DFT results

1. tetragonal ordered Hf0.5Ti0.5O2 (space group No. 119): PBEsol lowest zone-center optical phonon frequency (negative if imaginary) -112.6 1/cm